Calculated properties

Formula; Space group; System; Functional; Result; measured
I2LiTl; I4/mcm; -; PBEsol, at 300 K with vibrations; volume at 300 K with vibrations by PBEsol 33.06 Å³ per atom; -
SrLaNi3As3O; P4/nmm; -; PBEsol; calculated band gap 0.00 eV; -
BiCd2Li; P4/mmm; -; r²SCAN; formation energy -0.16 eV/atom; -
GeH2K3NO3; P-1; -; G0W0 with spin-orbit coupling; calculated band gap 6.18 eV; -
NaAsS2; C2/c; -; PBEsol; formation energy -0.61 eV/atom; -
A-type scandium sesquioxide; -; -; HSE06; net magnetic moment 0.00 μB/atom; -
sodium trifluoroberyllate; P21/c; -; r²SCAN, of the electrons alone, at long wavelengths; "birefringence 0.010; refractive index 1.333"; -
CH3NH3F; R3m; -; r²SCAN+rVV10; volume 8.1 Å³/atom; -
niobium(IV) chloride; C2/m; -; HSE06; calculated band gap 2.05 eV; -
Be7GeN6; R-3m; -; r²SCAN; formation energy -1.02 eV/atom; -
theta-TaN; P-6m2; -; r²SCAN; "density 15.03 g/cm³; energy above competing phases 22 meV/atom; cohesive energy 7.71 eV/atom; states at Fermi level 0.027 per eV per atom"; TaN (hexagonal, P-62m): density = 14.1 g/cm³ (directly measured, not X-ray density), cohesive energy = 7.8 eV per atom (atomization enthalpy at 298 K, thermochemical cycle)
AlS3Y; Ama2; -; r²SCAN+rVV10, averaged at 300 K; mean hole mass 1.85 mₑ; -
NaNb2O4Br3; Cmm2; gap: HSE06, wavelength: 589, thickness: 500; r²SCAN+rVV10 with independent particles and HSE06's gap, at long wavelengths; "long-wave refractive index by independent particles 2.07; long-wave birefringence by independent particles 0.302"; -
Hg2Sr; Imma; -; PBEsol with the coupling to phonons; Sommerfeld coefficient γ 6.58 mJ/(mol K²); -
I6IrTl; R-3; -; rev-vdW-DF2; formation energy -0.11 eV/atom; -
PRuY; P63/mmc; -; r²SCAN; net magnetic moment 0.00 μB/atom; -